Within rSCAN, a freestanding sheet of S5SeSn2Zr (remark: doubtful: it includes the strain energy of another functional's geometry) is found to have a mixing enthalpy ΔH_mix with respect to ZrSn2S6 and ZrSn2Se6 in the same 2D structure of -5.231 meV atom⁻¹. Within rSCAN, a sheet of ZrSn2Se5S (remark: doubtful: it includes the strain energy of another functional's geometry) is found to have a mixing enthalpy ΔH_mix with respect to ZrSn2S6 and ZrSn2Se6 in the same 2D structure of -10.04 meV atom⁻¹.